| compound | space group | system | lab value | functional | remark | result |
|---|---|---|---|---|---|---|
| Cu2ZnSnSe3S | Cm | - | - | r2SCAN meta-GGA | - | cell length a 7.919 angstrom; lattice constant b 7.964 angstrom; unit cell dimension c 6.886 angstrom; volumetric mass density 5.418 g/cm³; mean nearest-neighbour (NN) spacing 2.362 angstrom; β angle of the conventional unit cell 125.0 ° |
| MgGdSc2Pt2 | C2/m | - | - | r2SCAN meta-GGA | - | cell volume per atom 20.7 Å3/atom |
| Ag4OBrI | I4mm | - | - | TPSS | doubtful: it includes the strain energy of another functional's geometry | E_f -0.12 eV atom⁻¹ |
| Ag2Pd3Zn | P4/mmm | - | - | r2SCAN meta-GGA | - | average DOS within approximately ±0.2 eV of the Fermi level 0.277 states/eV per atom |
| thortveitite-type calcium pyroarsenate | C2/m | - | - | GW (G0W0@HSE06) | - | calculated bandgap energy 7.30 eV |
| ordered Ga0.2Al0.8N | I4/m | at a pressure of 16 GPa | - | WC | - | calculated minimum direct band gap 4.226 eV |
| LaHTeSe | Pm | - | - | HSE06 hybrid DFT | - | calculated bandgap energy 2.54 eV |
| TaIrPtNi | I-4m2 | - | - | r2SCAN meta-GGA | - | average DOS within approximately ±0.2 eV of the Fermi level 0.672 states/eV per atom; mean Fermi speed 3.589 10⁵ m/s |
| BeCd3ZnTe5 | R3m | - | - | PET-OMat-S (machine-learned potential) | - | K0 38 GPa |
| CdZnSi2Sb3P | P1 | - | - | HSE06 hybrid DFT | - | calculated bandgap energy 1.15 eV |
| Y4PNS2 | P2/m | - | - | BEEF-vdW | - | average DOS within approximately ±0.2 eV of the Fermi level 0.306 states/eV per atom |
| calcium metaniobate | C2/m | - | CaNb2O6 (fersmite, Pbcn): refractive index = 2.07 (single crystal, least principal value) | G0W0+BSE | - | Eb (lowest direct exciton) 0.989 eV; first bright exciton energy EX 4.960 eV; refractive index at 589 nm including excitonic effects 2.067 |
| Ti2NbSi2 | P4/mbm | uniaxial [110] strain of +1.5% | - | DFT (PBEsol) | - | cell volume per atom 15.1 Å3/atom |
| palladium | Fm-3m | biaxial ε∥ = +0.75%, (111) plane | - | DFT-LDA | - | basal-plane ρλ 4.252 10⁻¹⁶ Ω m²; c-axis resistivity–mean free path product 3.747 10⁻¹⁶ Ω m²; E_strain 1.506 meV atom⁻¹; average in-plane normal stress (+ tensile, − compressive) 2.324 GPa |
| TiNb5N6 | R32 | - | - | SCAN | - | average DOS within approximately ±0.4 eV of the Fermi level 0.328 states/eV per atom |
| AgIn2AsSe2 | I-4m2 | - | - | PET-OMat-S (machine-learned potential) | - | K0 45 GPa |
| lithium thiogallate | P-4m2 | - | - | DFT (PBEsol) | - | εs 8.0 |
| TaNiCo4 | F-43m | - | - | WC | - | net magnetization 0.68 μ_B/atom |
| Hg2Cd2Se3Te | Pm | - | - | HSE06 hybrid DFT | - | calculated minimum direct band gap 0.275 eV |
| CoIn4 | Pm-3m | - | - | PET-OMat-S (machine-learned potential) | - | E_f 0.05 eV atom⁻¹ |
| PtIrAl2 | Fm-3m | - | - | GAM | without LO-TO splitting | ω_max(Γ) 335 cm^-1 |
| Au4CuIn | C2/m | - | - | r2SCAN meta-GGA | - | E_f -0.08 eV atom⁻¹ |
| Sr2Pt2Si5Ge | Amm2 | - | - | HSEsol | - | calculated bandgap energy 0.00 eV |
| LiAlSnS4 | I-4 | - | - | r2SCAN meta-GGA | without LO-TO splitting | ω_max(Γ) 448 cm^-1 |